Computed values

PtPd2Li in P4/mmm by HSEsol => density of states within about 0.2 eV of the Fermi level 0.607 states/eV per atom, mean Fermi velocity 4.625 10⁵ m/s, shear modulus (Hill average) 57.51 GPa, Young's modulus (Hill average) 154.5 GPa, elastic constant C11 212.2 GPa, elastic constant C12 113.8 GPa
SiSn in P3m1, +2.4% biaxial strain in the (10-10) plane, other dimensions held by r²SCAN => density of states within about 0.2 eV of the Fermi level 0.135 states/eV per atom, Drude plasma energy (mean over directions) 1.561 eV, resistivity times mean free path, ρλ (mean over directions) 108.8 10⁻¹⁶ Ω m², energy relative to the unstrained cell 13.35 meV/atom, mean in-plane stress, positive in tension 3.117 GPa
Ba2InSi3 in Cm by rev-vdW-DF2 => density of states within about 0.2 eV of the Fermi level 0.341 states/eV per atom
SrAu2Sn2 in I4/mmm by optPBE-vdW => density of states within about 0.2 eV of the Fermi level 0.464 states/eV per atom
AgCuSb in #216 by BEEF-vdW => density of states within about 0.2 eV of the Fermi level 0.365 states/eV per atom, mean Fermi velocity 9.323 10⁵ m/s, shear modulus (Hill average) 19.12 GPa, Young's modulus (Hill average) 52.48 GPa, elastic constant C11 89.73 GPa, elastic constant C12 57.89 GPa
GaY in #63 by HSE06 => density of states within about 0.2 eV of the Fermi level 0.615 states/eV per atom, mean Fermi velocity 3.476 10⁵ m/s
Mg2NbIn in P4/mmm by LDA => density of states within about 0.2 eV of the Fermi level 0.382 states/eV per atom, mean Fermi velocity 4.465 10⁵ m/s
Al2FeIr2PtTi2 in #115 by HSE06 => density of states within about 0.2 eV of the Fermi level 0.191 states/eV per atom, spin polarisation near the Fermi level 40.80 %, shear modulus (Hill average) 106.9 GPa, Young's modulus (Hill average) 262.2 GPa, elastic constant C11 240.8 GPa, elastic constant C12 53.51 GPa
RuCuAl2 in R3m by r²SCAN => density of states within about 0.2 eV of the Fermi level 0.472 states/eV per atom, Drude plasma energy (mean over directions) 5.534 eV, Drude plasma energy (in the basal plane) 4.996 eV, Drude plasma energy (along c) 6.477 eV, resistivity times mean free path, ρλ (mean over directions) 9.954 10⁻¹⁶ Ω m², resistivity times mean free path, ρλ (in the basal plane) 10.99 10⁻¹⁶ Ω m²
LaPdSn in #189, ε_[11-20] = +3%, uniaxial by LDA => density of states within about 0.2 eV of the Fermi level 0.303 states/eV per atom
CuGaIrPd in #216, biaxial ε_∥ = -1%, (001) plane by r²SCAN => density of states within about 0.2 eV of the Fermi level 0.329 states/eV per atom, mean Fermi velocity 6.013 10⁵ m/s, energy relative to the unstrained cell 1.423 meV/atom, mean in-plane stress, positive in tension -1.735 GPa
GeRu5 in #164, in the Fe5Ge lattice by PBEsol => density of states within about 0.2 eV of the Fermi level 0.867 states/eV per atom
OSn2V6 in #164, in the Ti6Sn2O lattice by PBEsol => density of states within about 0.2 eV of the Fermi level 0.795 states/eV per atom
HfNiRuSi2 in #119 by HSE12 => density of states within about 0.2 eV of the Fermi level 0.293 states/eV per atom
Ba2CaCuSr in #123 by HISS+SOC => density of states within about 0.2 eV of the Fermi level 0.919 states/eV per atom
Au2Pt in #12, uniaxial ε_[100] = +2.4%, ε_⊥ = 0 by PBEsol => density of states within about 0.2 eV of the Fermi level 0.518 states/eV per atom, energy relative to the unstrained cell 7.004 meV/atom, uniaxial stress, positive in tension 5.472 GPa
BaAu2Ga2 in I4/mmm by HSE06 => density of states within about 0.2 eV of the Fermi level 0.460 states/eV per atom
Cd2Y in #227, in the Mg2Y lattice by LDA => density of states within about 0.2 eV of the Fermi level 1.055 states/eV per atom
CNV4 in #164, in the Ta4CN lattice by AM05 => density of states within about 0.2 eV of the Fermi level 0.876 states/eV per atom
InSSb in #11, in the InAsS lattice by AM05 => density of states within about 0.2 eV of the Fermi level 0.271 states/eV per atom
TaWSe3Te in P3m1, +3% biaxial strain in the (0001) plane by LDA (VWN) => density of states within about 0.2 eV of the Fermi level 0.504 states/eV per atom
InNi6V in #123 by LDA => density of states within about 0.2 eV of the Fermi level 0.303 states/eV per atom
CHfNNb in #109 by HISS => density of states within about 0.2 eV of the Fermi level 0.217 states/eV per atom
Lu2NO in #166 by MS2 => density of states within about 0.2 eV of the Fermi level 0.225 states/eV per atom, mean Fermi velocity 8.448 10⁵ m/s